Computed values

clean Mo(110) + 4.8 S/nm², recoil ejection of Mo from the surface, Mo launched straight out along the surface normal, E_recoil = 7.765 eV, 10×Mo-Mo + 1×Mo-S bonds, 1.83 Å under the highest atom, A = 0.84 nm², T = 0 K, one run; r2SCAN molecular dynamics; sphere-integrated magnetic moment on the Mo after 129.74 fs: 4.29 μ_B; sphere-integrated magnetic moment on the Mo after 163.71 fs: 4.40 μ_B; sphere-integrated magnetic moment on the Mo after 206.18 fs: 4.48 μ_B; sphere-integrated magnetic moment on the Mo after 261.39 fs: 4.53 μ_B; sphere-integrated magnetic moment on the Mo after 329.33 fs: 4.54 μ_B